Simulation summary

PBE predicts that Ca6SiGeO2 (Imm2) (+0.8% uniaxial strain along [100]) has an energy relative to the unstrained cell of 0.426 meV/atom and a uniaxial stress, positive in tension of 0.901 GPa.